First-principles data

When AcMnGeO5 in C2/c is calculated with r2SCAN+U, the conduction-band effective mass is 1.60 m_e.